Calculated properties

When Cs2ZrTi3O9 (P6_3/m, hexagonal) is calculated with r2SCAN meta-GGA, the theoretical density is 4.00 g/cm^3, the decomposition energy ΔE_d (compound minus competing phases) is 3 meV per atom and the cohesive energy E_c is 6.28 eV per atom. We ran r2SCAN meta-GGA on a (301)-oriented Ni4Cu4Al surface (I4/mmm, tetragonal) (remark: on (301), O next to Al, H to Al and Ni) and found that its ΔE‡_diss from H2O(g) (r²SCAN) is 0.03 eV, its E_a(H2O* dissociation, r2SCAN) is 0.50 eV and its transition-state energy E_TS for dissociative adsorption of H2O (r²SCAN) is 0.03 eV. In experiments on Cu(NO3)2 (phase not stated), the formation enthalpy is -73.4 kcal/mol (298 K). We ran r2SCAN+U+rVV10 on copper(II) nitrate (Cu(NO3)2) (Pbca, orthorhombic) and found that its E_f is -0.45 eV per atom. We ran r2SCAN+rVV10 on Ge7Se3 (Amm2, orthorhombic) and found that its volume is 24.2 A^3/atom.